Task: estimate the PBEsol result for AgGa6Sn in Cmmm, orthorhombic (chemically ordered, Cmmm).
Answer: ΔE_f 0.0 eV per atom

Q: What does HSE06 give for Pd5Sn2 in P4/mmm, tetragonal?
A: The min. optical phonon freq. at Γ (imag. as negative) is 88.61 cm-1.

Task: estimate the PET-OMat-S (machine-learned potential) result for LaInSeTe in R3m (remark: without LO-TO splitting).
Answer: maximum zone-center phonon frequency (no LO-TO splitting) 138 cm-1

Task: estimate the r2SCAN result for CaCdPH in P63mc, hexagonal (+2% equibiaxial strain in (0001), other strain components zero) (remark: doubtful: two programs disagree under PBEsol).
Answer: m_h* (harmonic average over directions) 0.819 m0